DFT results

r2SCAN predicts that the Nb-Pt-Sn compound Nb3Pt4Sn4 in Pmm2 has an energy of formation of -0.5 eV per atom.
r2SCAN, of the electrons alone predicts that WMoO6 in Pm has a birefringence of 0.386 and a refractive index of 2.244.
r2SCAN gives Nb6 O26 Pb3 Si4 in P31m a net moment of 0.0 μB per atom.
r2SCAN with spin-orbit coupling gives thallium indium bromide (TlInBr2) in Fm-3m an inversion energy by r2SCAN (negative if inverted) of 1.55 eV.
r2SCAN, for the best-conducting or the mean polarisation gives Rb3Au7 in Cmmm an energy of the lowest plasmon for the best-conducting or the mean polarisation of 1.61 eV.
r2SCAN+rVV10 gives cesium actinium telluride (Cs5AcTe8) in I-4 a theoretical band gap of 0.8 eV.
r2SCAN+rVV10 predicts that FGT (Fe3GeTe2) in P63/mmc has a highest plasma frequency of any direction of 3.68 eV and an excess of the majority spin's squared plasma frequency over the minority's of 6.9 eV².
r2SCAN+rVV10 gives barium magnesium iridium hydride (BaMg2IrH8) in P-3m1 a density of 4.83 g/cm³, an energy above competing phases of 36 meV/atom, a cohesive energy of 3.15 eV/atom and a states at Fermi level of 0.13 per eV per atom.